Computed values

crystal & symmetry & system & theory & remark & work function [eV] \\
\hline
NiAs-type CrSb & - & (10$\bar{1}$0) slab, thickness t = 10.4 Å & DFT (PBE) & - & 4.82 \\
NiSb$_2$ & Pnnm & (010) slab, thickness t = 9.6 Å & r2SCAN meta-GGA & - & 4.68 \\
BiSbTe3 & - & neutral Te-on-Bi antisite in a sheet, 20-atom cell & DFT-LDA & doubtful & 4.85 \\
Pd$_2$SrAs$_2$ & I4/mmm & (100) slab, thickness t = 8.7 Å & optB88-vdW & - & 4.07 \\